Calculated properties

Task: estimate the r²SCAN+SOC result for ScTa2Ru (space group Immm).
Answer: DOS within ~0.2 eV of EF 0.730 states/eV per atom and average Fermi velocity 3.762 10⁵ m/s

Q: What does DFT-PBEsol give for the (11-20) surface of Zr4SnPN2 (space group P-6m2) (5.0 Å film)?
A: The γ_surf is 1.83 J/m2.

Task: estimate the PBEsol+DMFT result for RuOsPO5 (space group C2/c).
Answer: largest long-lived d-shell local moment in the paramagnetic state 0.032 Bohr magnetons, largest instantaneous d-shell magnetic moment 1.047 Bohr magnetons and m*/m_band 1.033

Task: estimate the DFT (r2SCAN) result for zinc replacing iridium in MoIr3 (space group P6_3/mmc) (on 1 of 18 sublattice sites).
Answer: DOS within ~0.4 eV of EF 0.626 states/eV per atom

Q: What does DFT (r2SCAN) give for iridium replacing zinc (site 2 of 3) in Zn3Mo2O9 (space group P2_1/m) (on 1 of 6 sublattice sites)?
A: The lattice parameter along the a axis is 7.809 Å, the cell length b is 7.034 Å, the unit-cell parameter c is 8.716 Å, the average distance from the dopant site to its 5 nearest neighbors is 2.073 Å and the volume change per atom is 1.666 %.

Q: What does r²SCAN+SOC give for an Ir2Zn2B(100) slab (space group P4/mbm) (11.3 Å thick)?
A: The work function is 4.33 eV.

Q: What does r²SCAN+D3(BJ)-ATM give for lithium replacing niobium in B-Nb2O5 (space group C2/c) (on 1 of 8 sublattice sites)?
A: The total magnetization of the cell is 4 Bohr magnetons and the largest single-site spin moment (m_max) is 1.380 Bohr magnetons.

Q: What does DFT (r2SCAN) give for a MnPt3(0001) slab (space group P6_3/mmc) (4.5 Å thick)?
A: The magnetic moment per atom is 1.29 Bohr magnetons per atom.

Task: estimate the PET-MAD-S 1.6 (machine-learned potential) result for Sc4CSn2 (space group I4/mmm).
Answer: B0 78 GPa

Q: What does optPBE-vdW give for a 2D form of Ta2W2MoS10?
A: The calculated largest energy gap near the Fermi level is 1.250 eV and the calculated gap between the highest occupied and lowest unoccupied levels is 0.215 eV.

Task: estimate the hybrid DFT (HSE06) result for Cd2Zn6SeS5Te2 (space group Cm).
Answer: CdZn3Se3Te–CdZn3S3Te mixing energy (Imm2 endmembers as reference) 0.924 meV per atom

Q: What does WC give for Ir4MgZnAl2 (space group I4/mmm)?
A: The DOS within ~0.4 eV of EF is 0.382 states/eV per atom.

Task: estimate the hybrid DFT (HSE06) result for a V5Se2S2(001) slab (space group C2/m) (19.3 Å thick).
Answer: DOS within ~0.2 eV of EF 0.495 states/eV per atom

Q: What does WC give for a TaZn8(100) slab (space group I4/mmm) (8.2 Å thick)?
A: The work function is 3.84 eV.

Task: estimate the AK13 result for K3Cu3P2 (space group R-3m).
Answer: calculated largest energy gap near the Fermi level 1.777 eV and calculated gap between the highest occupied and lowest unoccupied levels 1.777 eV

Q: What does HSE12 give for zirconium replacing hafnium in HfRuPdGa (space group I-4m2) (on 1 of 8 sublattice sites)?
A: The DOS within ~0.4 eV of EF is 0.200 states/eV per atom.

Q: What does DFT-PBEsol give for Ag4Hg2Sn2Se3STe4 (space group Cm)?
A: The ΔEf is -0.14 eV atom⁻¹.

Q: What does DFT (r2SCAN) give for Sn7Ge3Si4 (space group P1)?
A: The DOS within ~0.4 eV of EF is 0.140 states/eV per atom.

Task: estimate the DFT (r2SCAN) result for CoPdSb2 (space group P-3m1).
Answer: lattice parameter along the a axis 3.976 Å, unit-cell parameter c 5.388 Å, density 9.206 g cm⁻³, average nearest-neighbour interatomic distance 2.604 Å and shortest interatomic distance d_min 2.574 Å

Task: estimate the r²SCAN+rVV10 result for Se substituting for S (site 1 of 3) in a sheet of FeNb2S6 (1 in 18).
Answer: DOS within ~0.4 eV of EF 0.197 states/eV per atom, spin polarization around the Fermi energy -17.12 %, total magnetization of the cell 7.415 Bohr magnetons and largest single-site spin moment (m_max) 2.539 Bohr magnetons

Q: What does PET-OMAD-S (machine-learned potential) give for RhAl3 (space group P6_3/mmc)?
A: The volume per atom is 15.1 Å³ per atom.

Q: What does vdW-DF-C09 give for ScHfPd6 (space group P4/mmm) (remark: doubtful)?
A: The DOS within ~0.4 eV of EF is 0.324 states/eV per atom.

Task: estimate the MACE-MPA-0 (machine-learned potential) result for a NiPtBi2(11-20) slab (space group P-3m1) (6.4 Å thick).
Answer: γ_surf 0.68 J/m2

Task: estimate the HISS result for a Pb6S2SeTe3(010) slab (space group C2/m) (19.7 Å thick).
Answer: calculated Eg^dir 1.002 eV

Task: estimate the PBEsol+DMFT result for Ti2HgCl4 (space group P-1).
Answer: largest long-lived d-shell local moment in the paramagnetic state 0.199 Bohr magnetons and largest instantaneous d-shell magnetic moment 1.571 Bohr magnetons

Task: estimate the DFT-PBEsol result for neutral germanium on the silicon site (next to 3 Ge and 1 Si) in ordered Ge3.5Si1.5C2 (space group Cm) (relative to the pure elements, supercell of 42 atoms).
Answer: formation energy 0.19 eV

Q: What does DFT (r2SCAN) give for the neutral tantalum vacancy (site 3 of 3) in ZrTa5Mo6 (space group C2/m) (relative to the pure elements, supercell of 24 atoms)?
A: The formation energy is 4.87 eV.

Task: estimate the hybrid DFT (HSE06) result for platinum replacing iridium (9-fold site) in Ir5Sn7 (space group I4mm) (on 1 of 15 sublattice sites).
Answer: DOS within ~0.4 eV of EF 0.233 states/eV per atom

Task: estimate the DFT-PBEsol result for Pd4Ga3Ge (space group R3).
Answer: DOS within ~0.4 eV of EF 0.237 states/eV per atom

Task: estimate the HSE06+D3 result for W3SeS4Te (space group Cm).
Answer: average distance from S to its 3 nearest neighbors 2.392 Å and average distance from Se to its 3 nearest neighbors 2.522 Å

Task: estimate the DFT (r2SCAN) result for ZrPo (space group P63/mmc).
Answer: calculated electronic band gap 0.00 eV

Q: What does DFT (r2SCAN) give for magnesium replacing silicon in TaSi2 (space group P3_212) (on 1 of 18 sublattice sites)?
A: The lattice parameter along the a axis is 4.796 Å, the unit-cell parameter c is 6.609 Å, the average distance from the dopant site to its 14 nearest neighbors is 2.875 Å and the volume change per atom is 1.536 %.